Computed values

PBEsol run on ordered Mg₀.₃₇₅Zn₀.₆₂₅O (Pm) finished: average nearest-neighbor distance around Zn (CN = 4) = 1.979 Å, average nearest-neighbor distance around Mg (CN = 4) = 1.969 Å
TPSSh run on Pb4CdSe2Te3 (Cm), S substituting for Se (next to 3 Cd and 3 Pb), 1 in 6 finished: calculated largest energy gap near the Fermi level = 0.966 eV, calculated HOMO-LUMO gap = 0.966 eV
HSE06 run on MgGdAg (P31m), Hf_Gd center, 1/9 substitution (remark: not the ground state) finished: DOS within ~0.4 eV of EF = 0.617 states/eV per atom, spin polarization around the Fermi energy = 2.98 %, net magnetic moment of the simulation cell (spin only) = 63.48 μ_B, largest on-site spin moment = 7.368 μ_B
MACE-MPA-0 (machine-learned potential) run on chalcopyrite cadmium tin phosphide, Ni_Sn center, 1/8 substitution finished: substitutional energy = 0.54 eV
PET-MAD-S 1.6 (machine-learned potential) run on Y₄CNSe₂ (P2/m), neutral Yᵢ center, 32-site supercell, all Δμ = 0 relative to the elemental phases finished: E_form = 6.53 eV
r²SCAN+rVV10 run on KMnF4 (P21/c) finished: net magnetization = 0.67 Bohr magnetons per atom
r2SCAN run on MgSnAt4, neutral Sn vacancy in a sheet, 36-atom cell, from the pure elements finished: E_form = 1.75 eV
rev-vdW-DF2 run on Ba₂Ca₂SbBiS (I4mm) (remark: doubtful: it includes the strain energy of another functional's geometry) finished: heat of formation = -1.43 eV atom⁻¹
LDA run on Mg₂Zr₄CN (P3̄m1), neutral Mgᵢ center, 32-site supercell, all Δμ = 0 relative to the elemental phases (remark: doubtful: it includes the strain energy of another functional's geometry) finished: E_form = 1.06 eV
mBEEF run on In₃S₄ (P1̄), neutral Bᵢ center, cell size N_atoms = 35 finished: DOS within ~0.4 eV of EF = 0.136 states/eV per atom
PBEsol run on GdAlO3 (Imma), F substituting for O (5-fold site), 1 in 24 finished: unit-cell parameter a = 5.244 Å, b = 7.447 Å, lattice parameter c = 5.289 Å, doped-site bond distance d_avg, averaged over the 2 nearest neighbours = 2.024 Å, change in average atomic volume = 0.842 %
PET-OMAD-S (machine-learned potential) run on Si₁₁Ge (C2) finished: heat of formation = 0.14 eV atom⁻¹